{"compound": "SiO2(101) surface (α-cristobalite) bearing 4.9 OH/nm² as single silanols", "system": "reaction O-Hf(NEtMe)3* + OH → O-Hf(NEtMe)2(OH)* + NEtMe (ligand's substitution by a radical; following O-H* + Hf(NEtMe)4 → O-Hf(NEtMe)3* + HNEtMe; the grafted Hf is bonded to one O and one OH of the surface), 1.63 nm² cell", "method": "r2SCAN+rVV10", "remark": "not checked against measurements", "reaction energy (from the separated reactants to the separated products) [eV]": -1.75}